First-principles data

Q: What does r2SCAN+rVV10 give for In<sub>2</sub>Sb<sub>2</sub>S(11-23) (R-3m)?
A: The surface energy σ is 0.24 J/m^2.

Q: What does r2SCAN meta-GGA give for the barium iron arsenide BaFeAs<sub>2</sub> (Imm2)?
A: The rigidity modulus is 33 GPa and the Young's modulus E is 83 GPa.

Task: estimate the r2SCAN+rVV10 result for the bismuth tin sulfide Bi<sub>2</sub>SnS<sub>5</sub> (P2<sub>1</sub>/m).
Answer: formation energy per atom -0.44 eV atom⁻¹

Task: estimate the r2SCAN meta-GGA result for MgPdCu (P4mm).
Answer: mean atomic volume 14.3 Å³ per atom

Q: What does r2SCAN meta-GGA give for BaCuGaP2 (P3m1)?
A: The magnetization M is 0.00 μB per atom.

Task: estimate the r2SCAN meta-GGA result for MgFeCu<sub>2</sub> intermetallic (P1) (remark: the magnetic order is undecided).
Answer: maximum local moment m<sub>max</sub> 2.93 Bohr magnetons, μ_0M_s 0.58 T, abs((N_↑ − N_↓)/(N_↑ + N_↓)) at E<sub>F</sub> 24 % and energy advantage of parallel spin alignment over the best alternative arrangement 0.0 meV per magnetic atom

Q: What does r2SCAN meta-GGA give for Al2N (P63/mmc)?
A: The formation energy per atom is -0.78 eV atom⁻¹.

Task: estimate the r2SCAN meta-GGA result for the manganese telluride Mn<sub>3</sub>Te<sub>4</sub> (Fd-3m).
Answer: maximum local moment m<sub>max</sub> 4.32 Bohr magnetons, μ_0M_s 0.76 T, abs((N_↑ − N_↓)/(N_↑ + N_↓)) at E<sub>F</sub> 100 % and energy advantage of parallel spin alignment over the best alternative arrangement 7 meV per magnetic atom

Q: What does r2SCAN+rVV10 give for Zn2Sn2As3P (Fmm2)?
A: The density is 5.34 g/cm^3, the energy above the lowest-energy combination of other phases is 5 meV per atom and the atomization energy per atom is 3.13 eV atom⁻¹.

Task: estimate the r2SCAN meta-GGA result for half-Heusler ScPdBi(331) (remark: may be polar).
Answer: surface energy σ 1.27 J/m^2

Q: What does r2SCAN+rVV10 give for Sn<sub>2</sub>SiTe<sub>6</sub> (P1)?
A: The formation energy per atom is -0.14 eV atom⁻¹.

Q: What does r2SCAN meta-GGA give for the cobalt germanide Co<sub>3</sub>Ge (Fm-3m)?
A: The maximum local moment m<sub>max</sub> is 1.85 Bohr magnetons, the μ_0M_s is 1.15 T, the abs((N_↑ − N_↓)/(N_↑ + N_↓)) at E<sub>F</sub> is 54 % and the energy advantage of parallel spin alignment over the best alternative arrangement is 116 meV per magnetic atom.